Simulation summary

At the r2SCAN+rVV10 level, the band of the antisymmetric deformation of CH3 bonded to N (mixed with the antisymmetric deformation of CH3 bonded to C; scissor of CH2 bonded to C and N; 4 modes per cell) at the reacting site before the step (O)2Hf(NEtMe)2* + H2O → (O)2Hf(NEtMe)(OH)* + HNEtMe (earlier: Hf(NEtMe)4 binds at O-H and loses NEtMe as HNEtMe, then the grafted group loses NEtMe as HNEtMe to another O-H) on amorphous SiO₂ with 4.1 OH/nm² (1.5 nm² per periodic cell) (remark: one small patch, and a learned potential made the glass) shows a share of the named motion in the band of 56 %.